r2SCAN run on Li2US3 (lithium uranium sulfide) (C2/m) finished: volume = 20.1 Å³/atom